According to r2SCAN, LiRu4ZnP4 [Cmmm] has a volume per atom of 14.5 Å3/atom.
According to r2SCAN+D4, Si(CN)F$_3$ [R3m, #160] has a volume per atom of 14.5 Å3/atom.
At the r2SCAN level, ThMnCoSn2 [I4/mmm] (remark: the magnetic order is undecided) shows a largest site-resolved magnetic moment of 4.08 Bohr magnetons, a saturation magnetization of 0.00 T, an absolute value of the spin polarization at E$_F$ of 0.0 % and a magnetic energy difference ΔE = E$_{other}$ − E$_{FM}$ (lowest-energy other order) of -1.4 meV per magnetic atom.
At the r2SCAN level, Laves phase Ti$_2$Ni$_3$Si shows a formation enthalpy of -0.64 eV/atom.
According to PBE, LaRuSn$_2$ [Cmcm, #63] has a formation enthalpy of -0.52 eV/atom.
At the r2SCAN+rVV10 level, VP2O7 [P21] shows a spin polarisation of the current along its most favourable direction of 0.0 %, a max. AM spin splitting of 0.00 eV, an average altermagnetic spin splitting of 0.000 eV and an E(lowest non-altermagnetic order) − E(lowest altermagnetic order) of -1.6 meV per magnetic atom.
At the r2SCAN level, MgMnZn$_4$ [F-43m, #216] shows a calculated electronic band gap of 0.00 eV.
At the r2SCAN+rVV10 level, ordered Zr$_3$Hg$_{0.5}$Cd$_{0.5}$ [P4/mmm, #123] shows a volume per atom of 22.2 Å3/atom.
According to r2SCAN, LiAgS [Fddd] has a formation enthalpy of -0.82 eV/atom.
At the r2SCAN level, Na2MnKrI4 [I-42m] shows a calculated electronic band gap of 3.33 eV.
At the r2SCAN+rVV10 level, CrTiNb$_2$O$_8$ [Imm2, #44] shows a net spin moment of 0.00 Bohr magnetons per atom.
According to PBE, RbReF5 [C2/m] has a magnetization μ_0M (PBE) of 0.00 T.